Simulation summary

crystal  space group  system  method  result
Dy2O3  Ia-3  (110) surface, ending in DyO2 over O and, on the other side, ending in Dy over Dy2O6, Dy, DyO2, O, 2 Dy, O, DyO2 and Dy3O6  r²SCAN  avg. surface energy γs 1.38 J/m^2; occupied surface-state energy relative to the VBM 0.42 eV; depth of empty surface states below the conduction band minimum 0.68 eV; average tensile surface stress (τ11 + τ22)/2 0.3 N/m
filled skutterudite LaFe4Sb12 (111) surface  -  outermost layer 4 Fe, subsurface 3 Sb and, on the other side, outermost layer 3 Sb, subsurface LaSb6  r²SCAN  avg. surface energy γs 0.91 J/m^2; average tensile surface stress (τ11 + τ22)/2 0.4 N/m
4H-BaRhO3 (10-10) surface  P63/mmc, no. 194  outermost layer Ba2O2, subsurface 2 O and, on the other side, outermost layer 2 O, subsurface BaRh2  r²SCAN  avg. surface energy γs 1.01 J/m^2; average tensile surface stress (τ11 + τ22)/2 -0.2 N/m
Sr2YRh4Sn3  P-4m2  (001) surface, ending in half a plane of Sr over Sn and, on the other side, ending in half a plane of Sr over Rh  r²SCAN  avg. surface energy γs 0.98 J/m^2; average tensile surface stress (τ11 + τ22)/2 0.4 N/m
NdNiAl (11-20) surface  P-62m, no. 189  outermost layer 2 Al, subsurface 3 Ni and, on the other side, outermost layer Al, subsurface 2 Nd  r²SCAN  avg. surface energy γs 1.28 J/m^2; average tensile surface stress (τ11 + τ22)/2 1.0 N/m
Ba3Sc2HfO9 (10-10) surface  P-3m1, no. 164  outermost layer 2 O, subsurface BaScO, 2 O and BaHfO and, on the other side, outermost layer BaScO, subsurface 2 O and BaHfO  r²SCAN  avg. surface energy γs 0.95 J/m^2; average tensile surface stress (τ11 + τ22)/2 0.2 N/m
Ba3GaO  Pnma  (010) surface, ending in half a plane of Ba over O and, on the other side, ending in half a plane of Ba over BaGa  r2SCAN+rVV10  avg. surface energy γs 0.72 J/m^2; average tensile surface stress (τ11 + τ22)/2 0.2 N/m
Hf2S3 (33-1) surface  Cc, no. 9  outermost layer Hf0.5S (out of Hf2S3), subsurface Hf1.75S2.5 (out of Hf2S3) and Hf2S3 and, on the other side, outermost layer Hf0.25S0.5 (out of Hf2S3), subsurface Hf1.5S2 (out of Hf2S3) and Hf2S3  r²SCAN  avg. surface energy γs 1.08 J/m^2; average tensile surface stress (τ11 + τ22)/2 0.3 N/m
hexagonal Laves phase WBe2 (10-11) surface  -  outermost layer a half layer of W, subsurface 2 Be and, on the other side, outermost layer a half layer of W, subsurface WBe  r²SCAN  avg. surface energy γs 3.64 J/m^2; average tensile surface stress (τ11 + τ22)/2 2.5 N/m
ZrNi2Al5  I4/mmm  (001) surface, ending in ZrAl over 2 Al and, on the other side, ending in 2 Al over Ni  r²SCAN  avg. surface energy γs 2.00 J/m^2; average tensile surface stress (τ11 + τ22)/2 0.2 N/m
ordered Hf0.5Zr0.5Zn3 (10-10) surface  P-6m2, no. 187  outermost layer 2 Zn, subsurface Zn and Hf and, on the other side, outermost layer 2 Zn, subsurface Zn and Zr  r²SCAN  avg. surface energy γs 1.30 J/m^2; average tensile surface stress (τ11 + τ22)/2 2.2 N/m
MgAl2Si2 (10-10) surface  P-3m1, no. 164  outermost layer Mg, subsurface AlSi and, on the other side, outermost layer AlSi, subsurface AlSi  r²SCAN  avg. surface energy γs 1.08 J/m^2; average tensile surface stress (τ11 + τ22)/2 0.8 N/m
α-Ti3AlC2 (0001) surface  -  outermost layer Ti, subsurface C and, on the other side, outermost layer Al, subsurface Ti  r²SCAN  avg. surface energy γs 2.12 J/m^2; average tensile surface stress (τ11 + τ22)/2 1.3 N/m
Y4CN  Imma  (011) surface, ending in 3 Y over Y and, on the other side, ending in C over 3 Y  r²SCAN  avg. surface energy γs 1.49 J/m^2; average tensile surface stress (τ11 + τ22)/2 0.3 N/m
Fe6Si (0001) surface  R-3m, no. 166  outermost layer a half layer of Fe, subsurface Si and, on the other side, outermost layer a half layer of Fe, subsurface Fe, Fe, Fe and Fe  r²SCAN  avg. surface energy γs 2.37 J/m^2; average tensile surface stress (τ11 + τ22)/2 1.7 N/m
Ag2BeSiS4  I-4  (112) surface, ending in half a plane of S over 2 S and Ag2BeSi and, on the other side, ending in half a plane of S over Ag2BeSi  r²SCAN  avg. surface energy γs 0.50 J/m^2; occupied surface-state energy relative to the VBM 0.14 eV; average tensile surface stress (τ11 + τ22)/2 0.6 N/m
ordered CdSnSb0.5P1.5 (100) surface  C2, no. 5  outermost layer a half layer of SbP, subsurface Sn  r2SCAN+rVV10  avg. surface energy γs 0.70 J/m^2; average tensile surface stress (τ11 + τ22)/2 1.2 N/m
Ba3Pt4In4 (001) surface  Immm, no. 71  outermost layer Ba, subsurface 2 In and, on the other side, outermost layer BaPt2, subsurface Ba  r²SCAN  avg. surface energy γs 0.77 J/m^2; average tensile surface stress (τ11 + τ22)/2 0.2 N/m
tetragonal Sr2FeReO6 (001) surface  -  outermost layer FeReO4, subsurface Sr2O2 and, on the other side, outermost layer Sr2O2, subsurface FeReO4  r²SCAN  avg. surface energy γs 1.26 J/m^2; average tensile surface stress (τ11 + τ22)/2 2.5 N/m
Mg4Rh7P6 (100) surface  Im-3m, no. 229  outermost layer P, subsurface Mg4Rh2 and, on the other side, outermost layer Rh5P4, subsurface P  r²SCAN  avg. surface energy γs 1.64 J/m^2; average tensile surface stress (τ11 + τ22)/2 2.7 N/m
Ba5Al5Sn (0001) surface  P-6m2, no. 187  outermost layer a half layer of Ba, subsurface BaAl and, on the other side, outermost layer a half layer of Ba, subsurface BaSn  r²SCAN  avg. surface energy γs 0.51 J/m^2; average tensile surface stress (τ11 + τ22)/2 0.6 N/m
perovskite YTiO3 (010) surface  Pnma, no. 62  outermost layer O, subsurface Ti and, on the other side, outermost layer YO, subsurface O  r²SCAN  avg. surface energy γs 1.60 J/m^2; average tensile surface stress (τ11 + τ22)/2 1.1 N/m
AsS2  P21  (21-2) surface, ending in S (out of AsS2) over S, half a plane of As4S6, S and As2S2 and, on the other side, ending in 2 S over half a plane of As4S6, S, AsS (out of AsS2) and AsS  r2SCAN+rVV10  avg. surface energy γs 0.23 J/m^2; average tensile surface stress (τ11 + τ22)/2 0.0 N/m
Ba12Pd5Pt (001) surface  C2/m, no. 12  outermost layer 3 Ba, subsurface Pd2Pt and, on the other side, outermost layer 3 Ba, subsurface 3 Pd  r2SCAN+rVV10  avg. surface energy γs 0.28 J/m^2; cleavage energy 34.9 meV/Å²; average tensile surface stress (τ11 + τ22)/2 -0.1 N/m
Zn3BeS4 (110) surface  P-43m, no. 215  outermost layer S, subsurface 2 Zn and, on the other side, outermost layer ZnBeS2, subsurface S  r²SCAN  avg. surface energy γs 0.56 J/m^2; average tensile surface stress (τ11 + τ22)/2 0.3 N/m
CoNi3Si8 (100) surface  Pm-3m, no. 221  outermost layer 4 Si, subsurface CoNi and, on the other side, outermost layer 2 Ni, subsurface 4 Si  r²SCAN  avg. surface energy γs 2.02 J/m^2; average tensile surface stress (τ11 + τ22)/2 1.4 N/m
Fe5Al4Si (001) surface  P4/mmm, no. 123  outermost layer Fe, subsurface Al, Fe, Al and Fe and, on the other side, outermost layer Al, subsurface Fe, Al and Fe  r²SCAN  avg. surface energy γs 2.64 J/m^2; average tensile surface stress (τ11 + τ22)/2 1.2 N/m
Ti8C4O3 (110) surface  C2/m, no. 12  outermost layer 3 Ti (out of 4 Ti), subsurface C2O2, 4 Ti and C2O and, on the other side, outermost layer Ti (out of 4 Ti), subsurface C2O  r²SCAN  avg. surface energy γs 2.96 J/m^2; average tensile surface stress (τ11 + τ22)/2 0.7 N/m
LaMgPdGe2 (101) surface  I-4m2, no. 119  outermost layer Mg, subsurface Ge and, on the other side, outermost layer La, subsurface Pd  r²SCAN  avg. surface energy γs 1.22 J/m^2; average tensile surface stress (τ11 + τ22)/2 0.7 N/m
CaCo2GeSi (001) surface  I4mm, no. 107  outermost layer a half layer of Ca, subsurface Si and, on the other side, outermost layer a half layer of Ca, subsurface Ge  r²SCAN  avg. surface energy γs 1.32 J/m^2; average tensile surface stress (τ11 + τ22)/2 0.7 N/m
ordered Ga0.2Al0.8Sb (011) surface  Imm2, no. 44  outermost layer a half layer of Ga, subsurface Sb  r2SCAN+rVV10  avg. surface energy γs 0.99 J/m^2; average tensile surface stress (τ11 + τ22)/2 0.8 N/m
BaNi4O8 (01-12) surface  R-3m, no. 166  outermost layer O, subsurface O and 2 Ni and, on the other side, outermost layer 2 O, subsurface BaNi2  r²SCAN  avg. surface energy γs 0.73 J/m^2; average tensile surface stress (τ11 + τ22)/2 2.0 N/m